Computed values

PBEsol predicts that PdSe (P6₃/mmc) has an average band velocity magnitude at EF of 4.685 10⁵ m/s.
LDA predicts that CuAgPd₂ (Fm3̄m) has an average band velocity magnitude at EF of 3.139 10⁵ m/s.
PBE gives ordered Cd₀.₇₅Zn₀.₂₅ (Pm3̄m) (remark: doubtful) an average band velocity magnitude at EF of 13.26 10⁵ m/s.
PBE predicts that FeCoPtNi (Pmmm) (-2% uniaxial strain along [010]) (remark: doubtful) has an average band velocity magnitude at EF of 3.512 10⁵ m/s.
PBE predicts that PtCoFe (I4mm) has an average band velocity magnitude at EF of 3.105 10⁵ m/s, an electron spin polarization in an energy window around EF of -64.97 % and a largest local spin magnetic moment μ_spin of 2.871 Bohr magnetons.
PBE+D3 gives In₃Lu (Pm3̄m) (-1.2% biaxial strain in the (001) plane) (remark: doubtful) an average band velocity magnitude at EF of 7.381 10⁵ m/s.
WC gives FeCo3 (Pm-3m) (remark: doubtful) an average band velocity magnitude at EF of 3.119 10⁵ m/s.
optB88-vdW gives SnSbBr (P3m1) an average band velocity magnitude at EF of 3.744 10⁵ m/s.
r2SCAN predicts that NiAg3 (Pmm2) (remark: doubtful) has an average band velocity magnitude at EF of 4.934 10⁵ m/s.
PBE gives AgF (Fm3̄m) (on the lattice of NaF) an average band velocity magnitude at EF of 2.242 10⁵ m/s.
PBEsol gives Ga₃Li (Pm3̄m) (remark: doubtful) an average band velocity magnitude at EF of 12.37 10⁵ m/s.
PBEsol gives NaSb (P4/mmm) an average band velocity magnitude at EF of 10.78 10⁵ m/s.
PBE gives Heusler FeCo2In (Fm-3m) (+1.5% biaxial strain in the (001) plane) an average band velocity magnitude at EF of 4.827 10⁵ m/s, a largest local spin magnetic moment μ_spin of 2.825 Bohr magnetons, a total energy per atom referenced to zero strain of 2.969 meV/atom and a mean biaxial stress (tension positive) of 2.427 GPa.
PBE gives alpha-Ti (remark: doubtful) an average band velocity magnitude at EF of 2.524 10⁵ m/s.
LDA gives ZnPdMg₂ (P4/mmm) (-0.5% uniaxial strain along [001]) (remark: doubtful) an average band velocity magnitude at EF of 9.867 10⁵ m/s.
WC gives L12 Pt3Ag (Pm-3m) (+1.5% biaxial strain in the (110) plane, other dimensions held) (remark: doubtful) an average band velocity magnitude at EF of 3.888 10⁵ m/s.
AM05 gives CsCl-type PdMg (Pm3̄m) (+1% uniaxial strain along [001]) (remark: doubtful) an average band velocity magnitude at EF of 6.491 10⁵ m/s.
PBEsol gives AgBePt₂ (Fm3̄m) an average band velocity magnitude at EF of 9.651 10⁵ m/s.
PBE predicts that SbO₂Br (P4/mmm) has an average band velocity magnitude at EF of 2.331 10⁵ m/s.
PW91 gives Se (C2/m) an average band velocity magnitude at EF of 5.661 10⁵ m/s.
LAK predicts that AlCuNiRh (P4mm) (remark: doubtful) has an average band velocity magnitude at EF of 3.253 10⁵ m/s.
SCAN gives LaTe (P6₃/mmc) (remark: doubtful) an average band velocity magnitude at EF of 3.313 10⁵ m/s.
LDA predicts that ordered Ga₀.₇₅Al₀.₂₅ (I4/mmm) (at 16 GPa) (remark: doubtful) has an average band velocity magnitude at EF of 15.44 10⁵ m/s.
WC gives Sn₃Y (Fm3̄m) (on the lattice of YCd3) (remark: doubtful) an average band velocity magnitude at EF of 6.232 10⁵ m/s.